First-principles data

| Formula | Symmetry | Case | Theory | Remark | Result |
|---|---|---|---|---|---|
| HfZr2S3Se3 | Cm | 2D sheet, layer number N = 1 | rev-vdW-DF2 | - | hole effective mass (harmonic mean over directions) 0.203 m_0 |
| BiGaO3 | Pmc21 | - | r2SCAN+rVV10 | - | hole effective mass (harmonic mean over directions) 1.026 m_0 |
| InGaSe2 | C2/m | 2D sheet, layer number N = 1 | rev-vdW-DF2 | - | hole effective mass (harmonic mean over directions) 2.586 m_0 |
| NaLi2AgIn2Ga2S8 | C2 | - | DFT (r2SCAN) | - | hole effective mass (harmonic mean over directions) 0.715 m_0; E_mix (ref. NaLiInGaS4 and LiAgInGaS4, both I-4) 2.219 meV atom⁻¹ |
| SrCaMgAsSb | Cmc21 | - | BLYP | - | hole effective mass (harmonic mean over directions) 0.559 m_0 |
| YIn5O9 | Cm | - | DFT-PBEsol | - | hole effective mass (harmonic mean over directions) 1.276 m_0 |
| Mo2SeTe3 | P2/m | 2D sheet, 2-layer | rVV10 | - | hole effective mass (harmonic mean over directions) 0.705 m_0 |
| BaPbHfZrO6 | Cm | - | DFT (LDA) | doubtful | hole effective mass (harmonic mean over directions) 1.302 m_0 |